Calculated properties

amorphous ZrO2-BaO-TiO2 (33 mol% BaO and 10 mol% TiO2, balance ZrO2) | r²SCAN+rVV10 (remark: a learned potential made the glass) | k_min(300 K) in the Cahill-Pohl model: 0.78 W m⁻¹ K⁻¹ | glass-limit thermal conductivity from Cahill's formula for T ≫ Θ_D: 0.85 W m⁻¹ K⁻¹ | longitudinal wave velocity: 4.72 km/s | transverse sound velocity v_t: 2.44 km/s
amorphous Te40Si36Ge24 | r²SCAN+rVV10 (remark: a learned potential made the glass; its conductivities tend to be high) | k_min(300 K) in the Cahill-Pohl model: 0.40 W m⁻¹ K⁻¹ | glass-limit thermal conductivity from Cahill's formula for T ≫ Θ_D: 0.42 W m⁻¹ K⁻¹ | longitudinal wave velocity: 3.27 km/s | transverse sound velocity v_t: 1.87 km/s
amorphous Si48Se29Te23 | r²SCAN+rVV10 (remark: a learned potential made the glass; its conductivities tend to be high) | k_min(300 K) in the Cahill-Pohl model: 0.37 W m⁻¹ K⁻¹ | glass-limit thermal conductivity from Cahill's formula for T ≫ Θ_D: 0.38 W m⁻¹ K⁻¹ | longitudinal wave velocity: 3.04 km/s | transverse sound velocity v_t: 1.76 km/s
amorphous Sb25Ge10Se55Te10 | r²SCAN+rVV10 (remark: a learned potential made the glass; its conductivities tend to be high) | k_min(300 K) in the Cahill-Pohl model: 0.25 W m⁻¹ K⁻¹ | glass-limit thermal conductivity from Cahill's formula for T ≫ Θ_D: 0.25 W m⁻¹ K⁻¹ | longitudinal wave velocity: 2.11 km/s | transverse sound velocity v_t: 1.16 km/s